Q: What does PET-OMat-S (machine-learned potential) give for Co4Hf2Si3Ge [Amm2]?
A: The E_f is -0.67 eV/atom.

Q: What does DFT-r2SCAN give for InAl3P3Sb [Pmm2] (under uniaxial strain of +2% in the [001] direction)?
A: The effective mass of electrons is 0.31 m_0.

Task: estimate the DFT-PBEsol result for InPd6Te [P4/mmm] (+1% uniaxial strain along [110]).
Answer: electronic DOS in a window of about ±0.2 eV centered on the Fermi energy 0.529 states/eV per atom, energy relative to the unstrained structure 0.634 meV/atom and tension-positive uniaxial stress 1.325 GPa

Q: What does DFT-PBEsol give for VAg4 [C2/m]?
A: The crystallographic density D_x is 9.840 g/cm3, the mean nearest-neighbour distance is 2.819 Å, the length of lattice vector a is 8.991 Å, the unit cell dimension b is 4.005 Å, the length of lattice vector c is 6.367 Å and the conventional unit-cell parameter β is 134.8 deg.

Task: estimate the DFT-HSE06 result for Cs2NaScCl6 double perovskite [Fm-3m] (-1% isotropic strain within the (001) plane).
Answer: calculated band gap 5.55 eV

Q: What does DFT-HSE06 give for CuAlSe2 [Pmn21] (remark: doubtful: it includes the strain energy of another functional's geometry)?
A: The E_f is -0.72 eV/atom.

Task: estimate the optB86b-vdW result for Ni3Fe [I4/mmm] (constrained to the Ni3Al lattice).
Answer: mean magnitude of the group velocity on the Fermi surface 2.344 10⁵ m/s, degree of spin polarisation around E_F -67.65 % and largest atomic spin magnetic moment 2.793 μ_B
In the lab, unstrained Ni3Fe (Pm-3m) shows an ordered moment of 3 μB (for Fe, ordered alloy, approximate value, neutron scattering).

Task: estimate the DFT-r2SCAN result for Na2MnSiSe4 [P-4] (+1% isotropic strain within the (100) plane).
Answer: volume per atom 26.8 Å^3/atom